According to r2SCAN meta-GGA, corundum-type indium sesquioxide in #167 (remark: doubtful: it includes the strain energy of another functional's geometry) has a ΔE relative to Ia-3 of 20.49 meV atom⁻¹. According to PBE+D3(BJ), Cd2AsPTe6 in Cm (-1.5% uniaxial strain along [010]) has a volume of 30 A^3/atom. At the PET-OMat-S (machine-learned potential) level, CrTiCN in #8 shows a volume of 9 A^3/atom. At the MACE-MPA-0 (machine-learned potential) level, Hf3Zr2CN4 in R3m (remark: without LO-TO splitting) shows a highest Γ-point phonon frequency of 508 cm-1. According to mBJ, SnSi2O6 in #21 (remark: doubtful) has a reciprocal of the direction-averaged inverse hole effective mass of 2.696 m_0. At the DFT-LDA level, Sc2InN3 in P-3m1 (+1% uniaxial strain along [0001]) shows an electron band mass of 0.51 m_0. According to rVV10, antimony(III) sulfide in #166 (-1% equibiaxial strain in (0001)) has an E_strained − E_unstrained of 1.627 meV atom⁻¹ and a ⟨σ_∥⟩ (tension positive) of -1.046 GPa. According to HSE06@PBE, CuAu-ordered GaAlAs2 (+2% equibiaxial strain in (001)) has a computed energy band gap of 1.3 eV.